Relaxed structures from a DFT study of SiH3(NMe2) adsorbed on AlN(0001), with OH on three in four of the top Al atoms and H2O on the rest

They can include metastable forms and reference structures, such as a clean host or a free molecule. Learned potentials proposed many of the starting structures, and made any amorphous part.

A slab (Al48C2H33N49O12Si), relaxed in r2SCAN+rVV10 with the first 57 atoms held:
145
Lattice="10.7517 0 0 -5.3759 9.3113 0 0 0 32" pbc="T T F"
H 1.787 0.009 5.001
H -0.886 1.552 5
H 1.787 3.095 5.001
H 7.163 3.113 5
H 4.49 4.656 5.001
H 1.786 6.216 5.001
H 7.163 6.199 5.001
H -0.886 7.76 5.001
H 1.787 9.302 5.001
N 7.169 0.002 6.023
N 4.48 1.552 6.023
N 9.854 1.552 6.022
N 1.793 3.105 6.023
N 7.169 3.102 6.023
N -0.896 4.656 6.023
N 4.478 4.656 6.023
N -3.583 6.209 6.023
N 1.793 6.206 6.023
N -0.898 7.76 6.023
N 4.48 7.759 6.023
N -3.583 9.31 6.023
Al 3.62 0.064 6.588
Al 0.896 1.552 6.617
Al 6.199 1.552 6.587
Al 3.621 3.04 6.587
Al -1.756 3.167 6.588
Al 0.823 4.655 6.587
Al 6.272 4.655 6.618
Al -1.755 6.144 6.587
Al 3.62 6.271 6.587
Al 0.896 7.76 6.617
Al 6.199 7.759 6.587
Al 3.621 9.248 6.588
N 3.584 0 8.482
N 8.96 0 8.482
N 0.896 1.552 8.482
N 6.272 1.552 8.482
N -1.792 3.104 8.482
N 3.584 3.104 8.482
N 0.896 4.656 8.482
N 6.272 4.656 8.482
N -1.792 6.207 8.482
N 3.584 6.207 8.482
N -4.48 7.759 8.482
N 0.896 7.759 8.482
Al 1.792 0 9.071
Al 7.168 0 9.071
Al -0.896 1.552 9.071
Al 4.48 1.552 9.071
Al 1.792 3.104 9.071
Al 7.168 3.104 9.071
Al -0.896 4.656 9.071
Al 4.48 4.656 9.071
Al -3.584 6.207 9.071
Al 1.792 6.207 9.071
Al -0.896 7.759 9.071
Al 4.48 7.759 9.071
N 1.787 0.009 10.95
N 9.848 1.556 10.945
N 7.162 3.107 10.947
N 4.479 4.656 10.948
N 4.487 7.756 10.947
N 4.485 1.55 10.954
N 1.792 3.105 10.953
N -0.886 4.657 10.959
N -3.578 6.197 10.951
N 1.791 6.212 10.959
N -0.899 7.758 10.96
N 1.791 9.302 10.956
Al 3.58 0.006 11.558
Al 0.882 1.563 11.559
Al 6.279 1.553 11.564
Al 3.587 3.104 11.569
Al 8.953 3.112 11.567
Al 0.904 4.656 11.589
Al 6.265 4.653 11.577
Al -1.79 6.197 11.583
Al 3.589 6.208 11.57
Al -4.472 7.751 11.552
Al 0.89 7.755 11.573
Al 3.593 9.306 11.555
N 3.562 0.008 13.447
N 0.859 1.561 13.429
N 3.593 3.091 13.447
N 8.94 3.121 13.437
N 6.254 4.651 13.447
N 3.596 6.219 13.446
N -4.452 7.754 13.423
N 3.594 9.296 13.431
N 6.292 1.538 13.451
N 0.926 4.657 13.486
N -1.782 6.195 13.478
N 0.874 7.762 13.466
Al 1.764 0.011 13.974
Al 9.814 1.563 14.048
Al -0.926 7.756 14.035
Al 1.81 9.3 13.995
Al 4.491 1.546 14.051
Al 1.801 3.076 14.069
Al 7.157 3.117 14.072
Al -0.882 4.633 14.096
Al 4.469 4.657 14.076
Al 1.814 6.222 14.068
Al 7.161 6.196 14.072
Al 4.513 7.76 14.061
O 1.543 0.133 15.811
O 4.584 1.289 15.799
O 9.563 1.501 15.79
O 1.82 2.754 15.808
O 6.963 3.189 15.825
O -0.835 4.47 15.837
O 4.256 4.688 15.819
O 7.076 6.223 15.817
O 1.913 6.478 15.825
O 4.731 7.921 15.81
O -0.945 8.03 15.819
O 2.021 9.053 15.832
H 1.558 1.117 16.043
H 2.037 8.033 16.007
H -4.721 9.016 16.034
H -0.875 9.03 15.993
H 8.249 0.145 16.127
H 5.332 1.757 16.198
H -0.95 2.345 16.203
H 2.613 3.094 16.243
H 0.024 4.653 16.229
H 7.227 5.335 16.171
H 2.694 6.035 16.197
H 5.222 7.158 16.154
H 7.698 2.815 16.32
H 5.008 4.374 16.332
H -1.323 7.561 16.698
H 0.427 6.56 18.017
H -0.809 5.31 18.204
N -1.544 7.281 18.177
H -4.169 7.731 18.197
H 7.357 5.375 18.339
H -0.217 8.912 18.284
H 3.446 0.037 18.359
C -0.501 6.302 18.534
Si -3.157 6.785 18.704
C -1.189 8.617 18.688
H -0.317 6.287 19.615
H -1.127 8.631 19.782
H -3.151 6.867 20.196

A slab (Al48C2H33N49O12Si), relaxed in r2SCAN+rVV10 with the first 57 atoms held:
145
Lattice="10.7517 0 0 -5.3759 9.3113 0 0 0 32" pbc="T T F"
H 1.787 0.009 5.001
H -0.886 1.552 5
H 1.787 3.095 5.001
H 7.163 3.113 5
H 4.49 4.656 5.001
H 1.786 6.216 5.001
H 7.163 6.199 5.001
H -0.886 7.76 5.001
H 1.787 9.302 5.001
N 7.169 0.002 6.023
N 4.48 1.552 6.023
N 9.854 1.552 6.022
N 1.793 3.105 6.023
N 7.169 3.102 6.023
N -0.896 4.656 6.023
N 4.478 4.656 6.023
N -3.583 6.209 6.023
N 1.793 6.206 6.023
N -0.898 7.76 6.023
N 4.48 7.759 6.023
N -3.583 9.31 6.023
Al 3.62 0.064 6.588
Al 0.896 1.552 6.617
Al 6.199 1.552 6.587
Al 3.621 3.04 6.587
Al -1.756 3.167 6.588
Al 0.823 4.655 6.587
Al 6.272 4.655 6.618
Al -1.755 6.144 6.587
Al 3.62 6.271 6.587
Al 0.896 7.76 6.617
Al 6.199 7.759 6.587
Al 3.621 9.248 6.588
N 3.584 0 8.482
N 8.96 0 8.482
N 0.896 1.552 8.482
N 6.272 1.552 8.482
N -1.792 3.104 8.482
N 3.584 3.104 8.482
N 0.896 4.656 8.482
N 6.272 4.656 8.482
N -1.792 6.207 8.482
N 3.584 6.207 8.482
N -4.48 7.759 8.482
N 0.896 7.759 8.482
Al 1.792 0 9.071
Al 7.168 0 9.071
Al -0.896 1.552 9.071
Al 4.48 1.552 9.071
Al 1.792 3.104 9.071
Al 7.168 3.104 9.071
Al -0.896 4.656 9.071
Al 4.48 4.656 9.071
Al -3.584 6.207 9.071
Al 1.792 6.207 9.071
Al -0.896 7.759 9.071
Al 4.48 7.759 9.071
N 1.782 0.008 10.947
N 9.847 1.557 10.945
N 7.16 3.109 10.95
N -3.579 6.198 10.946
N 4.485 7.754 10.946
N 4.484 1.554 10.955
N 1.797 3.106 10.957
N -0.883 4.651 10.954
N 4.482 4.654 10.955
N 1.788 6.212 10.961
N -0.896 7.762 10.956
N 1.79 9.305 10.957
Al 3.576 0.01 11.547
Al -4.475 7.749 11.549
Al 0.881 1.566 11.557
Al 6.277 1.557 11.571
Al 3.591 3.104 11.587
Al 8.949 3.112 11.57
Al 0.904 4.654 11.594
Al 6.27 4.657 11.586
Al -1.787 6.194 11.558
Al 3.587 6.206 11.571
Al 0.893 7.758 11.574
Al 3.592 9.305 11.552
N 3.551 0.007 13.428
N 0.857 1.564 13.426
N 8.935 3.12 13.442
N -1.77 6.192 13.431
N 3.588 6.216 13.446
N -4.457 7.748 13.424
N 3.593 9.291 13.425
N 6.288 1.542 13.459
N 3.604 3.091 13.475
N 0.925 4.653 13.494
N 6.27 4.67 13.463
N 0.873 7.769 13.476
Al 1.754 0.013 13.963
Al 9.811 1.561 14.039
Al -0.93 7.758 13.98
Al 1.811 9.309 14
Al 4.491 1.527 14.075
Al 1.802 3.072 14.086
Al 7.155 3.117 14.105
Al -0.886 4.636 14.086
Al 4.48 4.669 14.085
Al -3.564 6.206 14.063
Al 1.809 6.22 14.078
Al 4.504 7.753 14.054
O 1.51 0.076 15.798
O 4.526 1.135 15.796
O 9.536 1.481 15.77
O 1.8 2.715 15.811
O 6.857 3.215 15.82
O -0.938 4.514 15.829
O 4.378 4.801 15.833
O -3.359 6.391 15.818
O 1.88 6.485 15.828
O -1.189 7.828 15.806
O 4.704 7.904 15.806
O 2.01 9.094 15.837
H -2.066 7.346 16.02
H 2.041 8.092 16.038
H -4.732 8.905 16.024
H 8.231 0.223 16.119
H 1.498 1.046 16.064
H -1.176 8.792 16.085
H -1.1 2.349 16.184
H -3.045 5.569 16.221
H 2.615 6.016 16.25
H 4.937 7.063 16.223
H 5.238 1.571 16.278
H 2.551 3.05 16.311
H 5.123 4.348 16.254
H -0.182 4.867 16.308
H 7.423 2.858 16.526
H 7.102 4.547 18.239
H 5.718 2.605 18.255
H 8.971 0.238 18.449
H -0.352 2.241 18.432
H -1.9 4.407 18.438
H 6.425 0.996 18.487
N 7.806 2.584 18.46
C 6.49 2.043 18.792
C 7.893 4.01 18.772
Si 9.165 1.615 18.958
H 7.773 4.215 19.846
H 6.262 2.109 19.865
H 9.271 1.551 20.448

A slab (Al48C2H33N49O12Si), relaxed in r2SCAN+rVV10 with the first 57 atoms held:
145
Lattice="10.7517 0 0 -5.3759 9.3113 0 0 0 32" pbc="T T F"
H 1.787 0.009 5.001
H -0.886 1.552 5
H 1.787 3.095 5.001
H 7.163 3.113 5
H 4.49 4.656 5.001
H 1.786 6.216 5.001
H 7.163 6.199 5.001
H -0.886 7.76 5.001
H 1.787 9.302 5.001
N 7.169 0.002 6.023
N 4.48 1.552 6.023
N 9.854 1.552 6.022
N 1.793 3.105 6.023
N 7.169 3.102 6.023
N -0.896 4.656 6.023
N 4.478 4.656 6.023
N -3.583 6.209 6.023
N 1.793 6.206 6.023
N -0.898 7.76 6.023
N 4.48 7.759 6.023
N -3.583 9.31 6.023
Al 3.62 0.064 6.588
Al 0.896 1.552 6.617
Al 6.199 1.552 6.587
Al 3.621 3.04 6.587
Al -1.756 3.167 6.588
Al 0.823 4.655 6.587
Al 6.272 4.655 6.618
Al -1.755 6.144 6.587
Al 3.62 6.271 6.587
Al 0.896 7.76 6.617
Al 6.199 7.759 6.587
Al 3.621 9.248 6.588
N 3.584 0 8.482
N 8.96 0 8.482
N 0.896 1.552 8.482
N 6.272 1.552 8.482
N -1.792 3.104 8.482
N 3.584 3.104 8.482
N 0.896 4.656 8.482
N 6.272 4.656 8.482
N -1.792 6.207 8.482
N 3.584 6.207 8.482
N -4.48 7.759 8.482
N 0.896 7.759 8.482
Al 1.792 0 9.071
Al 7.168 0 9.071
Al -0.896 1.552 9.071
Al 4.48 1.552 9.071
Al 1.792 3.104 9.071
Al 7.168 3.104 9.071
Al -0.896 4.656 9.071
Al 4.48 4.656 9.071
Al -3.584 6.207 9.071
Al 1.792 6.207 9.071
Al -0.896 7.759 9.071
Al 4.48 7.759 9.071
N 1.782 0.008 10.948
N 9.848 1.556 10.944
N 7.172 6.197 10.946
N 4.484 7.754 10.947
N 4.484 1.554 10.955
N 1.797 3.105 10.957
N 7.16 3.109 10.951
N -0.883 4.651 10.953
N 4.482 4.654 10.955
N 1.788 6.211 10.961
N -0.896 7.762 10.955
N 1.79 9.305 10.957
Al 3.576 0.01 11.546
Al 6.276 7.748 11.549
Al 0.881 1.566 11.556
Al 6.276 1.556 11.572
Al 3.59 3.103 11.586
Al 8.951 3.111 11.569
Al 0.904 4.653 11.593
Al 6.269 4.656 11.587
Al -1.787 6.194 11.557
Al 3.587 6.206 11.572
Al 0.893 7.758 11.573
Al 3.592 9.306 11.555
N 3.551 0.006 13.427
N 0.858 1.564 13.425
N 8.939 3.119 13.439
N -1.772 6.192 13.43
N 3.587 6.214 13.448
N -4.46 7.747 13.423
N 3.593 9.294 13.43
N 6.287 1.542 13.46
N 3.604 3.089 13.475
N 0.924 4.651 13.491
N 6.269 4.668 13.467
N 0.873 7.768 13.474
Al 1.753 0.011 13.957
Al 9.814 1.562 14.046
Al -0.93 7.758 13.977
Al 1.811 9.307 14.005
Al 4.489 1.525 14.077
Al 1.802 3.072 14.085
Al 7.159 3.117 14.092
Al -0.886 4.636 14.087
Al 4.478 4.667 14.087
Al -3.564 6.207 14.064
Al 1.807 6.217 14.075
Al 4.503 7.753 14.06
O 1.536 0.077 15.788
O 4.531 1.138 15.798
O 9.556 1.479 15.779
O 1.805 2.718 15.812
O 6.928 3.187 15.831
O -0.949 4.517 15.826
O 4.372 4.785 15.834
O -3.362 6.394 15.819
O 1.863 6.475 15.827
O -1.186 7.824 15.804
O 4.691 7.887 15.81
O 2.002 9.06 15.835
H -2.064 7.342 16.017
H 2.007 8.049 16.027
H 8.224 0.152 16.149
H 1.536 1.04 16.073
H -1.171 8.785 16.086
H -4.695 8.931 16.063
H -0.941 2.291 16.238
H -3.06 5.573 16.232
H 4.939 7.047 16.219
H 5.246 1.562 16.288
H 2.557 3.063 16.306
H 5.1 4.351 16.297
H -0.234 4.916 16.329
H 2.599 6.014 16.255
H 7.659 2.871 16.369
H -3.765 7.839 18.136
H 2.643 0.779 18.211
H 8.809 0.134 18.465
H -0.941 2.374 18.525
N 0.647 0.316 18.672
H 1.654 2.154 18.715
H 5.311 7.654 18.657
C -4.515 8.2 18.848
C 1.851 1.096 18.899
Si 9.866 0.989 19.059
H 2.237 0.988 19.924
H -4.169 7.949 19.862
H 9.585 1.079 20.526

A slab (Al48C2H33N49O12Si), relaxed in r2SCAN+rVV10 with the first 57 atoms held:
145
Lattice="10.7517 0 0 -5.3759 9.3113 0 0 0 32" pbc="T T F"
H 1.787 0.009 5.001
H -0.886 1.552 5
H 1.787 3.095 5.001
H 7.163 3.113 5
H 4.49 4.656 5.001
H 1.786 6.216 5.001
H 7.163 6.199 5.001
H -0.886 7.76 5.001
H 1.787 9.302 5.001
N 7.169 0.002 6.023
N 4.48 1.552 6.023
N 9.854 1.552 6.022
N 1.793 3.105 6.023
N 7.169 3.102 6.023
N -0.896 4.656 6.023
N 4.478 4.656 6.023
N -3.583 6.209 6.023
N 1.793 6.206 6.023
N -0.898 7.76 6.023
N 4.48 7.759 6.023
N -3.583 9.31 6.023
Al 3.62 0.064 6.588
Al 0.896 1.552 6.617
Al 6.199 1.552 6.587
Al 3.621 3.04 6.587
Al -1.756 3.167 6.588
Al 0.823 4.655 6.587
Al 6.272 4.655 6.618
Al -1.755 6.144 6.587
Al 3.62 6.271 6.587
Al 0.896 7.76 6.617
Al 6.199 7.759 6.587
Al 3.621 9.248 6.588
N 3.584 0 8.482
N 8.96 0 8.482
N 0.896 1.552 8.482
N 6.272 1.552 8.482
N -1.792 3.104 8.482
N 3.584 3.104 8.482
N 0.896 4.656 8.482
N 6.272 4.656 8.482
N -1.792 6.207 8.482
N 3.584 6.207 8.482
N -4.48 7.759 8.482
N 0.896 7.759 8.482
Al 1.792 0 9.071
Al 7.168 0 9.071
Al -0.896 1.552 9.071
Al 4.48 1.552 9.071
Al 1.792 3.104 9.071
Al 7.168 3.104 9.071
Al -0.896 4.656 9.071
Al 4.48 4.656 9.071
Al -3.584 6.207 9.071
Al 1.792 6.207 9.071
Al -0.896 7.759 9.071
Al 4.48 7.759 9.071
N 1.783 0.007 10.946
N 9.847 1.552 10.943
N 7.159 3.11 10.946
N -3.578 6.2 10.945
N 4.483 1.553 10.95
N 1.797 3.105 10.952
N -0.885 4.651 10.951
N 4.479 4.658 10.957
N 1.79 6.215 10.964
N -0.888 7.76 10.962
N 4.481 7.755 10.951
N 1.791 9.303 10.961
Al 3.579 0.008 11.541
Al 6.273 7.75 11.548
Al 0.881 1.566 11.551
Al 6.276 1.554 11.57
Al 3.589 3.102 11.578
Al 8.95 3.107 11.559
Al 0.906 4.655 11.584
Al 6.269 4.658 11.576
Al -1.786 6.194 11.556
Al 3.584 6.211 11.584
Al 0.903 7.759 11.598
Al 3.589 9.307 11.571
N 3.555 0 13.421
N 0.865 1.565 13.418
N 6.277 1.553 13.446
N 8.936 3.112 13.426
N -1.772 6.189 13.435
N -4.459 7.751 13.421
N 3.597 9.3 13.45
N 3.601 3.088 13.464
N 0.923 4.649 13.471
N 6.268 4.674 13.451
N 3.587 6.219 13.47
N 0.886 7.762 13.516
Al 1.759 0.014 13.945
Al -3.566 6.208 14.05
Al -0.924 7.754 13.978
Al 7.186 0.014 14.077
Al 4.491 1.525 14.059
Al 9.823 1.567 14.051
Al 1.802 3.077 14.069
Al 7.156 3.122 14.069
Al -0.884 4.626 14.061
Al 4.484 4.66 14.069
Al 1.805 6.202 14.114
Al 4.502 7.765 14.076
O 1.561 0.112 15.789
O 7.324 0.09 15.833
O 4.531 1.129 15.794
O 9.67 1.58 15.806
O 1.837 2.727 15.805
O 6.999 3.298 15.813
O -0.856 4.487 15.806
O 4.398 4.72 15.824
O -3.401 6.394 15.813
O -1.187 7.854 15.815
O 4.782 7.884 15.826
O 1.939 6.132 15.888
H 8.163 0.552 16.048
H 1.56 1.096 16.027
H -2.056 7.375 16.032
H -1.197 8.85 16.021
H -4.694 8.974 16.015
H -0.885 2.471 16.142
H 2.804 5.722 16.084
H 5.256 7.098 16.138
H 5.389 1.345 16.183
H -0.002 4.709 16.19
H -3.176 5.548 16.226
H 7.693 2.869 16.32
H 2.632 3.042 16.253
H 5.142 4.29 16.265
H 1.831 8.312 16.985
H 0.082 5.899 17.72
H 3.888 7.808 17.978
N 1.795 8.01 18.013
H 2.566 5.343 18.133
H -0.222 8.6 18.232
Si 1.403 6.236 18.263
H 8.689 0.101 18.431
H 6.345 0.598 18.372
C 3.139 8.343 18.557
C 0.754 8.873 18.63
H 3.181 8.078 19.614
H 1.196 6.333 19.747
H 0.763 8.744 19.711

A slab (Al48C2H33N49O12Si), relaxed in r2SCAN+rVV10 with the first 57 atoms held:
145
Lattice="10.7517 0 0 -5.3759 9.3113 0 0 0 32" pbc="T T F"
H 1.787 0.009 5.001
H -0.886 1.552 5
H 1.787 3.095 5.001
H 7.163 3.113 5
H 4.49 4.656 5.001
H 1.786 6.216 5.001
H 7.163 6.199 5.001
H -0.886 7.76 5.001
H 1.787 9.302 5.001
N 7.169 0.002 6.023
N 4.48 1.552 6.023
N 9.854 1.552 6.022
N 1.793 3.105 6.023
N 7.169 3.102 6.023
N -0.896 4.656 6.023
N 4.478 4.656 6.023
N -3.583 6.209 6.023
N 1.793 6.206 6.023
N -0.898 7.76 6.023
N 4.48 7.759 6.023
N -3.583 9.31 6.023
Al 3.62 0.064 6.588
Al 0.896 1.552 6.617
Al 6.199 1.552 6.587
Al 3.621 3.04 6.587
Al -1.756 3.167 6.588
Al 0.823 4.655 6.587
Al 6.272 4.655 6.618
Al -1.755 6.144 6.587
Al 3.62 6.271 6.587
Al 0.896 7.76 6.617
Al 6.199 7.759 6.587
Al 3.621 9.248 6.588
N 3.584 0 8.482
N 8.96 0 8.482
N 0.896 1.552 8.482
N 6.272 1.552 8.482
N -1.792 3.104 8.482
N 3.584 3.104 8.482
N 0.896 4.656 8.482
N 6.272 4.656 8.482
N -1.792 6.207 8.482
N 3.584 6.207 8.482
N -4.48 7.759 8.482
N 0.896 7.759 8.482
Al 1.792 0 9.071
Al 7.168 0 9.071
Al -0.896 1.552 9.071
Al 4.48 1.552 9.071
Al 1.792 3.104 9.071
Al 7.168 3.104 9.071
Al -0.896 4.656 9.071
Al 4.48 4.656 9.071
Al -3.584 6.207 9.071
Al 1.792 6.207 9.071
Al -0.896 7.759 9.071
Al 4.48 7.759 9.071
N 1.782 0.007 10.946
N 9.847 1.552 10.943
N 7.159 3.109 10.946
N -3.579 6.2 10.945
N 4.482 1.553 10.95
N 1.796 3.105 10.952
N -0.885 4.651 10.951
N 4.479 4.658 10.957
N 1.79 6.215 10.964
N -0.888 7.76 10.962
N 4.481 7.755 10.951
N 1.79 9.303 10.962
Al 3.578 0.007 11.541
Al 6.272 7.75 11.548
Al 0.88 1.565 11.551
Al 6.275 1.554 11.57
Al 3.589 3.102 11.578
Al 8.95 3.106 11.559
Al 0.905 4.655 11.584
Al 6.268 4.657 11.575
Al -1.786 6.194 11.556
Al 3.584 6.21 11.585
Al 0.902 7.759 11.598
Al 3.588 9.306 11.572
N 3.554 0 13.421
N 0.864 1.565 13.419
N 6.277 1.553 13.446
N 8.935 3.112 13.425
N -1.772 6.189 13.434
N -4.46 7.75 13.422
N 3.6 3.088 13.465
N 0.922 4.649 13.471
N 6.268 4.674 13.451
N 3.586 6.219 13.47
N 0.885 7.761 13.516
N 3.596 9.299 13.451
Al 1.758 0.014 13.946
Al -3.567 6.208 14.05
Al -0.925 7.754 13.978
Al 7.185 0.014 14.077
Al 4.49 1.525 14.06
Al 9.822 1.567 14.052
Al 1.801 3.076 14.07
Al 7.155 3.122 14.069
Al -0.885 4.625 14.06
Al 4.483 4.659 14.069
Al 1.804 6.202 14.114
Al 4.501 7.764 14.077
O 1.559 0.11 15.79
O 7.318 0.089 15.834
O 4.53 1.129 15.794
O 9.668 1.579 15.806
O 1.835 2.727 15.806
O 6.997 3.298 15.813
O -0.858 4.487 15.805
O 4.4 4.723 15.823
O -3.398 6.394 15.813
O -1.189 7.851 15.814
O 4.779 7.883 15.827
O 1.939 6.13 15.888
H 1.556 1.093 16.028
H -2.059 7.37 16.029
H -1.2 8.845 16.022
H -4.695 8.97 16.016
H 8.158 0.544 16.052
H -0.888 2.469 16.143
H 2.806 5.723 16.081
H 5.243 7.093 16.143
H 5.388 1.345 16.182
H -0.005 4.707 16.192
H -3.172 5.547 16.226
H 7.688 2.864 16.321
H 2.63 3.04 16.254
H 5.143 4.291 16.264
H 1.796 8.311 16.985
H 0.104 5.851 17.734
H 3.86 7.876 17.962
N 1.762 8.006 18.012
H 2.607 5.361 18.127
H -0.271 8.534 18.237
Si 1.421 6.222 18.263
H 8.608 0.142 18.445
H 6.256 0.569 18.368
C 3.097 8.377 18.554
C 0.698 8.838 18.63
H 3.154 8.097 19.606
H 1.223 6.315 19.748
H 0.714 8.713 19.711

A slab (Al48C2H33N49O12Si), relaxed in r2SCAN+rVV10 with the first 57 atoms held:
145
Lattice="10.7517 0 0 -5.3759 9.3113 0 0 0 32" pbc="T T F"
H 1.787 0.009 5.001
H -0.886 1.552 5
H 1.787 3.095 5.001
H 7.163 3.113 5
H 4.49 4.656 5.001
H 1.786 6.216 5.001
H 7.163 6.199 5.001
H -0.886 7.76 5.001
H 1.787 9.302 5.001
N 7.169 0.002 6.023
N 4.48 1.552 6.023
N 9.854 1.552 6.022
N 1.793 3.105 6.023
N 7.169 3.102 6.023
N -0.896 4.656 6.023
N 4.478 4.656 6.023
N -3.583 6.209 6.023
N 1.793 6.206 6.023
N -0.898 7.76 6.023
N 4.48 7.759 6.023
N -3.583 9.31 6.023
Al 3.62 0.064 6.588
Al 0.896 1.552 6.617
Al 6.199 1.552 6.587
Al 3.621 3.04 6.587
Al -1.756 3.167 6.588
Al 0.823 4.655 6.587
Al 6.272 4.655 6.618
Al -1.755 6.144 6.587
Al 3.62 6.271 6.587
Al 0.896 7.76 6.617
Al 6.199 7.759 6.587
Al 3.621 9.248 6.588
N 3.584 0 8.482
N 8.96 0 8.482
N 0.896 1.552 8.482
N 6.272 1.552 8.482
N -1.792 3.104 8.482
N 3.584 3.104 8.482
N 0.896 4.656 8.482
N 6.272 4.656 8.482
N -1.792 6.207 8.482
N 3.584 6.207 8.482
N -4.48 7.759 8.482
N 0.896 7.759 8.482
Al 1.792 0 9.071
Al 7.168 0 9.071
Al -0.896 1.552 9.071
Al 4.48 1.552 9.071
Al 1.792 3.104 9.071
Al 7.168 3.104 9.071
Al -0.896 4.656 9.071
Al 4.48 4.656 9.071
Al -3.584 6.207 9.071
Al 1.792 6.207 9.071
Al -0.896 7.759 9.071
Al 4.48 7.759 9.071
N 9.848 1.557 10.944
N 7.163 3.107 10.946
N 4.481 4.651 10.942
N 4.488 7.755 10.941
N 1.791 0.011 10.953
N 4.483 1.547 10.955
N 1.789 3.107 10.956
N -0.888 4.66 10.965
N -3.573 6.202 10.954
N 1.788 6.212 10.958
N -0.899 7.758 10.961
N 1.786 9.303 10.956
Al -4.472 7.756 11.547
Al 3.589 9.304 11.542
Al 3.585 0.001 11.575
Al 0.881 1.563 11.559
Al 6.274 1.556 11.564
Al 3.586 3.1 11.567
Al 8.953 3.113 11.57
Al 0.902 4.659 11.594
Al 6.267 4.655 11.567
Al -1.783 6.204 11.598
Al 3.59 6.204 11.552
Al 0.885 7.754 11.582
N 0.852 1.563 13.434
N 3.589 3.09 13.443
N 8.939 3.117 13.444
N 6.259 4.661 13.432
N 3.605 6.209 13.417
N -4.458 7.764 13.422
N 3.589 9.286 13.412
N 3.566 0.004 13.468
N 6.285 1.545 13.451
N 0.927 4.664 13.497
N -1.776 6.199 13.501
N 0.876 7.761 13.474
Al 1.769 0.014 13.974
Al 9.803 1.551 14.039
Al 7.169 6.198 14.045
Al 4.505 7.745 14.022
Al 1.8 9.306 13.977
Al 4.489 1.551 14.072
Al 1.801 3.082 14.058
Al 7.146 3.118 14.073
Al -0.881 4.634 14.108
Al 4.472 4.656 14.058
Al 1.83 6.234 14.066
Al -0.913 7.76 14.128
O 1.533 0.197 15.814
O 4.534 1.401 15.822
O 9.5 1.414 15.785
O 1.779 2.769 15.81
O 6.936 3.113 15.818
O 4.257 4.724 15.806
O 7.091 6.202 15.803
O 2.077 6.525 15.795
O 4.813 7.823 15.775
O 2.023 9.222 15.817
O -0.865 4.492 15.854
O -0.943 7.97 15.895
H 8.255 0.446 16.017
H 1.548 1.208 16.003
H -0.931 8.947 16.041
H 6.229 6.579 16.057
H 2.087 8.26 16.071
H -4.709 9.104 16.079
H 5.337 1.778 16.209
H 9.359 2.283 16.188
H 2.605 3.024 16.241
H 7.191 3.957 16.211
H 0.006 4.343 16.236
H 2.728 5.9 16.157
H 4.871 4.157 16.286
H 4.111 7.502 16.345
H -2.607 6.677 16.953
H 0.438 6.455 17.42
N -2.272 6.792 17.95
H -1.839 4.742 18.017
Si -0.52 7.372 18.034
H -3.051 8.744 18.069
H -0.345 8.838 18.062
H 7.252 5.17 18.481
H -4.204 7.453 18.479
C -2.451 5.454 18.567
C -3.171 7.789 18.578
H -0.413 7.063 19.513
H -2.158 5.492 19.615
H -2.916 7.89 19.633
